Calculated properties

Ni_Si at the coincidence-site-lattice interface between Si-terminated NiSi$_{2}$(111) and O-terminated α-quartz SiO$_{2}$(0001), one antisite atom per 0.88 nm², matched at 7:4 surface cells, rotated by 19.1°, SiO2 strained by 2.4% and 2.4% | DFT-PBEsol (remark: the same calculation in r2SCAN missed its lab check; an idealized interface, with no sites tried inside the SiO2; the partner has distorted; a lower, rearranged form isn't counted; the conductor would break within itself first; the bare oxygen-rich face may have a lower form) | Rice-Wang change in the work of separation per antisite atom (negative if embrittling) (antisite atom on the NiSi2 fracture surface): -0.66 eV